Computed values

CrSiTe₃ in No. 148, ultrathin sheet, 1L nanosheet by DFT (LDA) -> electron affinity 4.81 eV
Zr₄Al₂CN in No. 164, neutral Zr-on-Al antisite (Zr_Al), 32-atom simulation cell by DFT-PBEsol -> density of states within about 0.4 eV of the Fermi level 0.494 states/eV per atom
RhPt2 in P-3m1, neutral Pt vacancy, under +1.5% of biaxial strain in the (0001) plane ({111} on the underlying cubic axes), 27-atom cell by DFT-PBE -> mean outward shift of the defect site's first shell of neighbours -0.060 Å, largest shift of a host atom 0.082 Å
CdMnTe2 in Cm, neutral Te vacancy (next to 1 Cd and 3 Mn), 32-atom cell by DFT-r2SCAN -> net spin moment of the cell 0.000 μB, largest spin moment on one atom 4.401 μB